Calculated properties

- (101) surface of α-cristobalite SiO$_{2}$ with a single-silanol density of 4.9 nm⁻², Si atom (in C8H11O2Si; bonded to 2 O and C, and to O of the surface) of the adsorbed product of the step O-H* + SiPh(OMe)3 → O-SiPh(OMe)2* + MeOH, coverage 0.61 × 10¹⁴ cm⁻²: r2SCAN+rVV10 (remark: the product may have lower forms) Si–O bond length 1.64 Å, Si–C bond length 1.84 Å, length of the Si-O bond to the substrate 1.61 Å, vertical position with respect to the top non-H surface atom prior to adsorption 1.2 Å
- monoclinic HfO$_{2}$, silicon-copper pair ($\mathrm{Si_{Hf}}$–$\mathrm{Cu_{i}}$), C1-symmetric defect with net charge +3: r2SCAN smallest bond length r(Si–O) at the defect centre 1.656 Å, total magnetic moment (spin contribution) 0 Bohr magnetons